formula & space group & system & theory & remark & result \\
\hline
C-doped AlSb (F-43m, 2.7×10²⁰ cm⁻³, 1.56% of Al sites substituted) & - & periodically arranged neutral impurities, cell dimensions from r2SCAN+rVV10 for the undoped crystal, no spin-orbit interaction & r²SCAN & not checked against measurements; one dopant per cell can't show mixed charge states & number of free carriers per dopant in the host's bands 0.00 \\
amorphous InGaZnO4 & - & reaction In-O + NH3 → In-NH2 + H-O of one molecule with one In-O bond, at one 2.12 Å bond picked for a low transition state, with the attacked In bonded to 6 O, and the leaving O to 1 Zn and 2 In at angles of 116° and 138° to the bond & r²SCAN+rVV10 & a learned potential made the glass; other bonds change too & zero-point correction to the energy of the molecule beside the bond before it reacts (relative to the free gas and the empty glass) 0.16 eV; zero-point correction to the transition-state energy (relative to the free gas and the empty glass) 0.04 eV; zero-point correction to the reaction energy (from the free gas and the empty glass) 0.13 eV \\
alpha-alumina & #167 & Ta$_{Al}$, charge -1, spin 3/2, about C3 symmetry, nucleus: Al with 6 O at 1.79 to 2.01 Å, 3.24 Å from the atom with the most spin, mean of 3 alike & DD-PBE0 on HSE06 geometries & - & quadrupole coupling eQVzz/h of ²⁷Al -5.25 MHz; net spin on the atom (in its Voronoi cell) 0.007 electrons \\
4H-silicon carbide & - & As$_{Si}$–Mg$_{Si}$ center, ground-state configuration in each charge state & HSE & not checked against measurements & change in formation energy at a hydrostatic volume change of -1.5% (charge -1, Fermi level at the valence band top) 207 meV; change in formation energy at a hydrostatic volume change of +1.5% (charge -1, Fermi level at the valence band top) -205 meV; change in formation energy at -2% biaxial strain in the (001) plane (charge -1, Fermi level at the valence band top) 439 meV; change in formation energy at +2% biaxial strain in the (001) plane (charge -1, Fermi level at the valence band top) -621 meV; change in formation energy at -1% strain under uniaxial stress along [100] in the most favourable orientation (charge -1, Fermi level at the valence band top) 32 meV; change in formation energy at +1% strain under uniaxial stress along [100] in the most favourable orientation (charge -1, Fermi level at the valence band top) -145 meV \\
bixbyite In2O3 & Ia-3 & Hf on In's site next to Zn on In's site, charge +1, spin 1/2, on the In site with 6 O at a mean 2.19 Å and the In site with 6 O at a mean 2.19 Å, about C1 symmetry, nucleus: O with 1 Zn at 2.08 Å and 3 In at 2.24 to 2.43 Å, with the most spin & PBEsol on HSE06 geometries & a lower, rearranged state exists & isotropic ¹⁷O hyperfine coupling a -25.3 MHz; axial ¹⁷O hyperfine coupling b (A∥ = a + 2b) -51.8 MHz; quadrupole coupling eQVzz/h of ¹⁷O -6.25 MHz; net spin on the atom (in its Voronoi cell) 0.343 electrons \\
wurtzite gallium nitride & - & Ca$_{Ga}$–Va$_{Ga}$ center, μ$_{tot}$(q = +2) = 2 μB, μ$_{tot}$(q = +1) = 1 μB & HISS & the same atoms are lower as another defect & mass-weighted displacement ΔQ between the charge states (+2/+1) 2.19 amu^½ Å; largest displacement of an atom between the charge states (+2/+1) 0.19 Å \\
baddeleyite-type hafnium oxide & - & N$_{O}$–Ti$_{Hf}$ center, charge 0, spin 1/2, on the O site with 3 Hf at a mean 2.08 Å, about C1 symmetry, nucleus: Hf with 6 O at 2.02 to 2.27 Å and 1 N at 2.22 Å, 2.22 Å from the atom with the most spin & r²SCAN on HSE06 geometries & hardly checked against measurements for such a metal; this charge is never the stable one; the isotropic part lacks core polarization & isotropic ¹⁷⁷Hf hyperfine coupling a -17.8 MHz; axial ¹⁷⁷Hf hyperfine coupling b (A∥ = a + 2b) -0.59 MHz \\
near-interface Ga dangling bond (N3 backbonds) + OH, SiO$_{2}$ on polar GaN & - & interface 1 (SiO$_{2}$ on Ga-polar GaN(0001)), 0.6 Å into the GaN & r²SCAN & one site in one model; the site was built around H, so may be tight; a lower structure may be missing; the passivant also bonds to other atoms; not checked against measurements & passivation reaction energy (negative if exothermic) exchanging atoms with O2 molecules and H2 molecules (Fermi level at mid-gap of GaN) -3.16 eV; passivation reaction energy (negative if exothermic) from H2O, releasing 1/2 H2 (Fermi level at mid-gap of GaN) -0.68 eV \\
amorphous SiO$_{2}$ with a free OH density of 1.4 nm⁻² & - & etch step (*O)SiF3 + HF(g) + NH3(g) → *OH + NH3(g) + SiF4(g) (HF breaking the last Si-O back bond, with NH3 as the proton's relay; once the site has reacted with 2 HF), Si site, reactant r(Si-F) = 1.56, 1.57, 1.58 Å and r(Si-O) = 1.59 Å, rupture of the 1.59 Å bond, A$_{cell}$ = 1.45 nm² & HSE06-D3(BJ)//r²SCAN+rVV10 & one patch of a glass that a learned potential made; one site of one small amorphous model; the saddle covers only a later part of the step; the surface is metastable, as it has a lower form & calculated gap of the thin slab with its surface states (at the transition state) 6.75 eV \\
Ge(110):H with one H on every top-layer Ge atom, after uptake of 4.4 HCl per nm² & - & removal of one surface atom as GeCl2(g), surface unit cell of 1.36 nm² & rev-vdW-DF2//r²SCAN+rVV10 & not checked against measurements; a rebuilt layer, which a real surface needn't reach; an upper bound & removal energy (at the easiest site found, with any ligands taken from the surface) 0.75 eV \\
amorphous In-Zn-O with In:Zn = 1:5 & - & O atom (neighbours Zn at 2.07 Å (which has 4 O), In at 2.11 Å (4 O), In at 2.12 Å (4 O), Zn at 2.23 Å (4 O); 2.32 Å from the defect) at an O vacancy (charge +2; the missing O was bonded to 3 In and 1 Zn; nearest metals In at 2.3 Å, In at 2.4 Å, In at 2.7 Å, Zn at 2.8 Å and Zn at 3.2 Å) & r²SCAN ΔSCF & not checked against measurements; a learned potential made the glass; without the cell's charged background, about 0.2 eV higher per unit of positive charge & core-level O 1s binding-energy shift (relative to its element's mean in the defect-free film) 0.60 eV \\
rhombohedral perovskite lanthanum aluminate & - & Br interstitial migration, path: the lowest for long-range travel, charge +1 & r²SCAN & rough, as the host's stress is far from linear; a rival form or path lies close; an unconfirmed saddle; depends on the cell's size; not checked against measurements & migration barrier at a hydrostatic volume change of -1.5% 1.563 eV; migration barrier at a hydrostatic volume change of +1.5% 1.570 eV; migration barrier at +2% biaxial strain in the (001) plane 1.813 eV; migration barrier at -1% strain under uniaxial stress along [100] in the most favourable orientation 1.580 eV \\